Computed values

[r2SCAN] InV3O8 (space group P21/m): magnetic moment = 0.00 μB/atom
[r2SCAN] Be2Sc2Al4O11 (space group C2/c): magnetic moment = 0.00 μB/atom
[r2SCAN] Ce2Y2UO10 (space group R-3m): magnetic moment = 0.00 μB/atom
[r2SCAN] Hg2In8SnSe3S13 (space group R3m): magnetic moment = 0.00 μB/atom
[PBEsol] B5CN4 (space group Pmma): magnetic moment = 0.00 μB/atom
[r2SCAN] TaRe3N6 (space group P63/mcm): magnetic moment = 0.00 μB/atom
[r2SCAN] Na2Pd6Si (space group Fm-3m): magnetic moment = 0.00 μB/atom
[r2SCAN] Zr3ON3 (space group I-43m): magnetic moment = 0.00 μB/atom
[r2SCAN+rVV10] ZnBe2Te3 (space group Cc): magnetic moment = 0.00 μB/atom
[r2SCAN] SrBe2As2 (space group P-3m1): magnetic moment = 0.00 μB/atom
[r2SCAN] Ag3Al5S9 (space group P1): magnetic moment = 0.00 μB/atom
[r2SCAN] AgNi2AlO6 (space group C2/m): magnetic moment = 0.00 μB/atom
[r2SCAN] Y2Mg10CuSi (space group P4/nmm): magnetic moment = 0.00 μB/atom
[r2SCAN] BaTh4(AsO4)6 (space group C2): magnetic moment = 0.00 μB/atom
[HSE06] KBiOTe (space group P4/nmm): magnetic moment = 0.00 μB/atom
[r2SCAN+rVV10] Li9Pt2Ir8Te20 (space group P-3m1): magnetic moment = 0.00 μB/atom